First-principles data

Formula & Symmetry & System & Theory & Remark & Result \\
\hline
(110) Sn$_4$CuAu$_2$ surface & C2/m, No. 12 & 7.7 Å thick film & HSE & doubtful & average DOS within approximately ±0.2 eV of the Fermi level 0.340 states/eV per atom \\
(001) Co$_5$Se$_8$ surface & F$\bar{4}$3m, No. 216 & 14.5 Å thick film & LDA & - & calculated VBM–CBM gap 0.00 eV \\
NiCaAsN & P4/nmm, No. 129 & - & optB86b-vdW & - & average DOS within approximately ±0.4 eV of the Fermi level 0.378 states/eV per atom \\
NiMnN$_2$ & I$\bar{4}$2d, No. 122 & Zn replacing Ni ($\mathrm{Zn_{Ni}}$), sublattice concentration 1/8 & HSE & - & average DOS within approximately ±0.4 eV of the Fermi level 0.478 states/eV per atom \\
Pt$_2$B & P6$_3$/mmc, No. 194 & Pb replacing Pt ($\mathrm{Pb_{Pt}}$), sublattice concentration 1/16 & LAK & doubtful: it includes the strain energy of another functional's geometry & substitution energy 0.92 eV \\
YPt3As & I4mm & (100) surface, 4.0 Å film & r²SCAN & doubtful & average DOS within approximately ±0.2 eV of the Fermi level 0.579 states/eV per atom \\
(001) Ga$_2$IrSc surface & P2$_1$/m, No. 11 & 9.6 Å thick film & HSE & - & WF 3.38 eV \\
Ni$_3$YSi$_2$ & P6/mmm, No. 191 & - & GGA-PBEsol & - & bulk modulus K 167 GPa \\
MoTiS$_2$Te$_2$ & P$\bar{6}$m2, No. 187 & Sb replacing Mo ($\mathrm{Sb_{Mo}}$), sublattice concentration 1/4 & rev-vdW-DF2 & - & substitution energy 3.21 eV \\
Al$_4$AsSb$_3$ & I$\bar{4}$2m, No. 121 & neutral vacancy on the Al sublattice ($\mathrm{V_{Al}}$) (site 2 of 2), 32-atom supercell & r²SCAN & - & calculated widest band gap in the vicinity of the Fermi level 0.991 eV; calculated electronic gap between occupied and empty levels 0.000 eV \\
TiZr$_4$Hf$_3$N$_8$ & Cm, No. 8 & - & r²SCAN & - & a 5.543 Å; lattice parameter b 3.200 Å; cell length c 20.96 Å \\
AgLiCs$_2$Br$_4$ & P4mm, No. 99 & - & r²SCAN+D3(BJ) & - & average electron effective mass 0.35 m₀ \\
(110) SnCuBa surface & C2/m, No. 12 & 8.3 Å thick film & GGA-PBEsol & - & specific surface energy 0.88 J/m2 \\
Sc$_3$GeS$_2$ & P$\bar{3}$m1, No. 164 & Bi replacing Ge ($\mathrm{Bi_{Ge}}$), sublattice concentration 1/4 & HSE & - & substitution energy 0.76 eV \\
SnGe4Si & Cm & (010) surface, 8.2 Å film, hydrogen-capped & GGA-PBEsol & - & γ (relative to bulk and molecular H$_2$) 0.303 J/m2 \\
GaTi$_5$Si$_2$ & I4/mcm, No. 140 & neutral Ga-on-Ti antisite defect ($\mathrm{Ga_{Ti}}$) (11-fold site), 32-atom simulation cell, with respect to the elemental phases & PET-OMat-S (machine-learned potential) & - & energy of formation 1.19 eV \\